Computed values

crystal & space group & system & method & electron work function [eV] \\
\hline
AgSn2Se3 & #71 & (010) facet, 8.6 Å slab & r2SCAN meta-GGA & 4.45 \\